DFT results

gas-phase ion-pair formation e⁻ + MoO(NMe2) → MoO⁺ + NMe2⁻ + e⁻ by CCSD(T)//ωB97X-D3(BJ) (remark: not checked against measurements; some of this molecule's thresholds have a large triples correction; a ground state's spin is unsure) -> thermochemical threshold at 0 K 10.64 eV
amorphous Si3N4 surface with 4.3 NH2 nm⁻² and 4.3 NH nm⁻², dicarbonyl(methylcyclopentadienyl)(nitrosyl)molybdenum adsorbed on a full inhibitor layer of acetylacetone (enol) (bound by Hacac + NH2* → C5H7O2* + NH3; 3.4 per nm²), less one molecule per cell,, 1.16 nm² supercell, gas pressure 10 Pa by transition-state theory on r2SCAN+rVV10 (remark: not checked against measurements; one patch of a glass that a learned potential made; the slab has a lower form; with estimated vibrations) -> log10(θ) at adsorption-desorption equilibrium for the intact molecule, 250 °C, reactions ignored -6.9
SiO2(101) (α-cristobalite, OSiMe3: 2.4 nm⁻², OH: 2.4 nm⁻²), Hf atom (in Cl3Hf; bonded to 3 Cl, and to O of the surface) of the adsorbed product of the step O-H* + HfCl4 → O-HfCl3* + HCl, surface coverage 0.61 nm⁻² by r2SCAN on r2SCAN+rVV10 geometries (remark: one of several forms of this termination; the product may have lower forms) -> ground-state Bader charge of Hf 2.39 e, Bader charge on core-ionised Hf, counting the hole's positive charge 2.43 e, change in adsorbate Bader electron population from the ground state to the core-hole state (overestimates electron transfer) 0.33
hydroxylated monoclinic ZrO2(-111), with 4.5 bridging OH per nm², reaction O-Zr(NMe2)3* + H2O → O-Zr(NMe2)2(OH)* + HNMe2 (co-reactant's ligand exchange; following O-H* + Zr(NMe2)4 → O-Zr(NMe2)3* + HNMe2; the grafted Zr is bonded to two O of the surface), 1.33 nm² cell by r2SCAN+rVV10 -> transition-state interatomic distance of the H–N bond made in the reaction 1.43 Å, transition-state interatomic distance of the Zr–O bond made in the reaction 2.36 Å, TS bond length of the O–H bond that is cleaved 1.10 Å, TS bond length of the Zr–N bond that is cleaved 2.28 Å, lower limit of the transition-state imaginary frequency 353 1/cm
fluorinated (110)-oriented rutile GeO2 with surface F densities of 5.6 nm⁻² (terminal) and 5.6 nm⁻² (bridging), surface Ge atom (bonded to 4 O and 2 F; 1.9 Å below the surface's top heavy atom; one of 6 alike) by r2SCAN+rVV10 -> Ge-O bond length (min) 1.84 Å, maximum Ge–O bond length 1.86 Å, internuclear distance of the germanium-fluorine bond 1.92 Å
reaction Ti(N(CH3)2)2Cl2* + Al(N(CH3)2)2* → Al(N(CH3)2)2Cl* + Ti(N(CH3)2)2Cl* on Al-terminated γ-TiAl(110) by harmonic transition-state theory on rev-vdW-DF2 (remark: this method missed its lab check on barriers; close to its periodic image, so may depend on the cell's size; a lower minimum lies just before the saddle) -> log10 of the forward rate constant in site⁻¹ s⁻¹ at 200 °C and unit coverages 7.7, log10 of the forward rate constant in site⁻¹ s⁻¹ at 300 °C and unit coverages 8.7, log10 of the forward rate constant in site⁻¹ s⁻¹ at 400 °C and unit coverages 9.4
gas-phase reaction SeH(OEt) → SeH(OH) + C2H4 by ωB97M(2)//PBE0-D3(BJ) (remark: not checked against measurements) -> molar enthalpy of reaction, Δ_rH_m, at 298 K 70.9 kJ/mol
CaF2 [Fm-3m], interstitial Mg by HSE06 (remark: this charge state isn't settled) -> d_min(Mg–F), q = -2 2.06 Å
CaPt5 [#191], monocrystalline with (0001) top facet, current flow in the plane of that facet and normal to [11-20], zero surface specularity by r2SCAN + a Boltzmann size-effect model (remark: not checked against measurements; its bulk resistivity comes from a calculation that missed its lab check) -> ρ_film (5 nm, 295 K) 29.2 μΩ·cm, ρ_film (10 nm, 295 K) 25.0 μΩ·cm, ρ_film (20 nm, 295 K) 22.7 μΩ·cm
dissociation of AuCl(CO)⁺ into AuCl and CO⁺ in the gas phase by ωB97M-V//ωB97X-D3(BJ) (remark: not checked against measurements) -> 0 K dissociation energy 6.04 eV
the reaction Rh(hfac)(CO)2* + O* → Rh(CO)2* + CF3C(O)2CHC(CF3)O* on Rh(211), hfac: hexafluoroacetylacetonate by rev-vdW-DF2 (remark: this method puts whole depositions too far uphill) -> surface reaction energy ΔE, each adsorbate in its own cell 0.34 eV
aqueous conversion of [Sn(OH)2(H2O)4]²⁺ (octahedral, singlet) to [Sn(OH)2(H2O)5]²⁺ (pentagonal bipyramidal, singlet), balancing H2O in the liquid state by ωB97M-V/SMD//B3LYP-D4 with no outer waters (remark: not checked against measurements) -> standard Gibbs free energy change at 25 °C 10.8 kJ/mol
gas-phase dissociation Sn(O)Me2⁺ → Sn(O)Me + CH3⁺ by ωB97M-V//ωB97X-D3(BJ) (remark: not checked against measurements; the ion is at best metastable) -> 0 K dissociation energy 3.92 eV
rearranged surface-fluorinated wz-ZnO(10-10) slab bearing F, with HF adsorbed at an areal density of 1.5 nm⁻², surface unit cell of 1.34 nm² by r2SCAN+rVV10 (remark: a rebuilt layer, which a real surface needn't reach; from a provisional projection) -> mean ICOHP per H-O bond, added H with 1 O neighbors -9.39 eV, average H–O ICOBI of added H atoms coordinated to 1 O 0.79
a single Ru adatom at a B step (with a triangular microfacet) of Ir(111) by transition-state theory on PBEsol with r2SCAN+rVV10's prefactor (remark: the same calculation in r2SCAN+rVV10 missed its lab check on barriers; functionals disagree on its spin) -> step-edge diffusion hop rate per path along the lower side of the step at 25 °C 0.23 s⁻¹, step-edge diffusion hop rate per path along the lower side of the step at 100 °C 91 s⁻¹, step-edge diffusion hop rate per path along the lower side of the step at 250 °C 85000 s⁻¹, step-edge diffusion hop rate per path along the lower side of the step at 400 °C 3.7e+06 s⁻¹
cerium-doped tetragonal-phase Hf0.5Zr0.5O2 (P42/nmc), doping level 6.25% of cation sites, lattice-matched to the polar phase's (001) plane under 0% biaxial strain, own minimum-energy orientation, cation disorder from a single Hf15Zr15Ce2O64 SQS by r2SCAN+rVV10 -> volume per cation 33.95 Å³, in-plane film stress, averaged over the two in-plane directions (tensile > 0) 1.1 GPa